Computed values

B3LYP-D4/C-PCM with no outer waters run on aqueous [Cu(HO2)(H2O)5]²⁺, octahedral, triplet, ligand bound by 1 OH, protonated at coordinated O; ligand, in any protonation state: peroxide (remark: a ligand is largely a radical, so the oxidation state is only formal) finished: bond length from Cu to the ligand's OH = 2.559 Å, distance from Cu to the nearest coordinated water oxygen = 2.002 Å, largest Cu–O_w bond distance = 2.245 Å